Computed values

optB88-vdW//r2SCAN+rVV10 gives the reaction [C3H3N2]* + Ru(tmm)(CO)3 → [C3H3N2]Ru(tmm)(CO)2* + CO (Ru(tmm)(CO)3 = tricarbonyl(trimethylenemethane)ruthenium) at a full inhibitor layer of imidazole (bound by imidazole → C3H3N2* + ½ H2; 6.1 per nm²), less one molecule per cell, on bare Cu(111) (1.48 nm² cell) (remark: not checked against measurements) a reaction energy to the adsorbed products, relative to the separated reactants of 0.61 eV.
r2SCAN+rVV10 predicts that the reaction C2H3O2* + H2O → AcOH + OH* at a full inhibitor layer of acetic acid (bound by AcOH + OH* → C2H3O2* + H2O; 6.7 per nm²) on amorphous HfO2 with 6.7 OH per nm² (1.19 nm² cell) (remark: this method missed its lab check on layers' densities and losses; one patch of a glass that a learned potential made) has a reaction energy to the adsorbed products, relative to the separated reactants of 0.25 eV, a reaction energy including product desorption, relative to the separated reactants of 1.03 eV and an energy cost of desorbing the volatile by-product of 0.78 eV.
transition-state theory on optB88-vdW//r2SCAN+rVV10 gives (cyclopentadienyl)tris(dimethylamido)hafnium adsorbed on a full inhibitor layer of (dimethylamino)dimethyl(octyl)silane (bound by SiMe2(nOct)(NMe2) + H* → SiC10H23* + C2H7N; 2.8 per nm²) on amorphous SiO2 with 4.1 OH per nm² (1.45 nm² cell) (remark: not checked against measurements; one patch of a glass that a learned potential made; the slab has a lower form; with estimated vibrations) an Ea(molecular desorption, 250 °C) in the Arrhenius rate law of 1.33 eV, a base-10 logarithm of the rate constant for desorption of the intact molecule in s⁻¹ at 150 °C of 3.3, a base-10 logarithm of the rate constant for desorption of the intact molecule in s⁻¹ at 250 °C of 6.3 and a base-10 logarithm of the rate constant for desorption of the intact molecule in s⁻¹ at 350 °C of 8.4.
transition-state theory on HSE06-D3(BJ)//r2SCAN+rVV10 predicts that the reaction MoH(C5H5)2* + H2 → MoH2(C5H5)2* + H* (with that H on an atom that held the fragment, and then MoC10H12 leaves to the gas) on β-Si3N4(0001) with 6.0 OH and 6.0 NH per nm², carrying the product of O-H* + MoCp2H2 → O-MoH(C5H5)2* + H2 (10 Pa gas pressure, 1.50 nm² cell) (remark: not checked against measurements; the slab has a lower form) has an Arrhenius activation energy for reaction from the adsorbed state (250 °C) of 1.39 eV, a decadic logarithm of the rate coefficient in s⁻¹ for reaction out of the adsorbed state at 250 °C of -2.9, a decadic logarithm of the reverse reaction rate constant, k in s⁻¹, at 250 °C of -3.1, an EA (Arrhenius) for volatile product desorption at 250 °C of 0.89 eV, a common logarithm of k_des in s⁻¹ for the volatile product at 250 °C of 9.8 and a log10 of the probability of reaction per gas-surface collision at 250 °C of -15.5.
transition-state theory on rev-vdW-DF2//r2SCAN+rVV10 predicts that the reaction RuCpEt(CO)2 → Ru(C5H5)Et(CO)* + CO* (RuCpEt(CO)2 = dicarbonyl(cyclopentadienyl)(ethyl)ruthenium) at a full inhibitor layer of butanethiol (bound by BuSH → C4H9S* + ½ H2; 5.7 per nm²), less one molecule per cell, on pristine Ru(0001) (10 Pa gas pressure, 1.57 nm² cell) (remark: not checked against measurements; from a constrained structure, not a true saddle; the inhibitors move aside, over an unknown barrier; the top may be a constrained point on the way into the layer; with estimated vibrations) has a common logarithm of the net per-site reaction rate in s⁻¹ at 150 °C, competition from other reactions ignored of -16.5 and a common logarithm of the net per-site reaction rate in s⁻¹ at 250 °C, competition from other reactions ignored of -13.8.
optB88-vdW//r2SCAN+rVV10 gives the reaction [C5H5N]* + Ru(tmm)(CO)3 → [C5H5N]Ru(tmm)(CO)2* + CO (Ru(tmm)(CO)3 = tricarbonyl(trimethylenemethane)ruthenium) at a full inhibitor layer of pyridine (bound by pyridine → C5H4N* + H*; 2.0 per nm²) on amorphous MoO3 with 4.1 OH per nm² (a model of molybdenum's native oxide) (1.46 nm² cell) (remark: not checked against measurements; a structure isn't fully relaxed; from a constrained structure, not a true saddle; one patch of a glass that a learned potential made) a ΔE‡ relative to the separated reactants of 1.29 eV and an activation energy from the adsorbed state of 2.33 eV.
transition-state theory on optB88-vdW//r2SCAN+rVV10 predicts that the reaction RuCpEt(CO)2 → Ru(C5H5)Et(CO)* + CO* (RuCpEt(CO)2 = dicarbonyl(cyclopentadienyl)(ethyl)ruthenium) at a full inhibitor layer of bis(dimethylamino)dimethylsilane (bound by SiMe2(NMe2)2 → SiC4H12N* + C2H6N*; 1.1 per nm²), less one molecule per cell, on clean (100)-oriented TiN surface (10 Pa gas pressure, 1.78 nm² cell) (remark: not checked against measurements; an unconfirmed saddle; other bonds change too; the product can fall back, so it assumes a further step that takes 1 s; with estimated vibrations) has a common logarithm of the net per-site reaction rate in s⁻¹ at 150 °C, competition from other reactions ignored of -4.1, a common logarithm of the net per-site reaction rate in s⁻¹ at 250 °C, competition from other reactions ignored of -6.4 and a common logarithm of the net per-site reaction rate in s⁻¹ at 350 °C, competition from other reactions ignored of -8.0.
RPBE//r2SCAN+rVV10 gives the reaction C4H9S* → C4H8 + S* + H* at a full inhibitor layer of butanethiol (bound by BuSH + OH* → C4H9S* + H2O; 3.8 per nm²) on disordered RuO2 layer on Ru(0001), with 3.8 OH per nm² (a model of ruthenium's native oxide) (1.57 nm² cell) (remark: r2SCAN+rVV10 missed its lab check on layers' densities and losses; its electronic state is in doubt; one patch of a glass that a learned potential made) an activation barrier of 1.86 eV, an energy of reaction to the adsorbed products of 0.94 eV, a ΔEr (gaseous product desorbed) of 0.58 eV and an energy cost of desorbing the volatile by-product of -0.36 eV.
transition-state theory on r2SCAN+rVV10 gives the reaction Ru(tmm)(CO)3 → C7H5O3Ru* + H* (by C-H scission, and then H2O leaves to the gas; Ru(tmm)(CO)3 = tricarbonyl(trimethylenemethane)ruthenium) at a full inhibitor layer of (dimethylamino)trimethylsilane (bound by SiMe3(NMe2) + H* → SiC3H9* + C2H7N; 2.8 per nm²), less one molecule per cell, on wurtzite CoO(0001) with 5.7 bridging OH per nm² (a model of cobalt's native oxide) (1.40 nm² cell, gas at 10 Pa) (remark: not checked against measurements; with estimated vibrations) a common logarithm of k_des in s⁻¹ for the volatile product at 250 °C of 8.1 and a log10 of the probability of reaction per gas-surface collision at 250 °C of -9.7.
transition-state theory on r2SCAN+rVV10 predicts that the reaction Hf(NMe2)4 → Hf(NMe2)3* + NMe2* (Hf(NMe2)4 = tetrakis(dimethylamido)hafnium) at a full inhibitor layer of CF3C2H4SH (bound by CF3C2H4SH → C3H4SF3* + ½ H2; 6.1 per nm²) on pristine W(110) (10 Pa gas pressure, 1.48 nm² cell) (remark: not checked against measurements; a surface atom is drawn up, over an unknown barrier; from a constrained structure, not a true saddle; with estimated vibrations) has a log10 A (s⁻¹), reaction from the adsorbed state, 250 °C of 8.2 and a decadic logarithm of the rate coefficient in s⁻¹ for reaction out of the adsorbed state at 250 °C of -80.3.
transition-state theory on rev-vdW-DF2//r2SCAN+rVV10 predicts that MoCl5 adsorbed on a full inhibitor layer of FC6H4NH2 (bound by FC6H4NH2 + OH* → C6H5NF* + H2O; 3.6 per nm²) on amorphous Al2O3 with 7.2 OH per nm² (1.11 nm² cell, gas at 10 Pa) (remark: not checked against measurements; one patch of a glass that a learned potential made; the adsorbed precursor is ionized, so this holds only at about one per cell; the slab has a lower form; with estimated vibrations) has a log10 of the equilibrium site occupancy (fraction of sites) by the intact molecule at 400 °C, neglecting reactions of -8.7.
optB88-vdW//r2SCAN+rVV10 gives the reaction MoO2Cl2 → MoO2Cl* + Cl* at a full inhibitor layer of aniline (bound by aniline → C6H6N* + H*; 3.6 per nm²) on bare CoSi2(111) slab with a Si-Co-Si top trilayer (1.10 nm² of surface per supercell) (remark: not checked against measurements; the inhibitors move aside, over an unknown barrier) a reaction energy to the adsorbed products, relative to the separated reactants of -1.59 eV.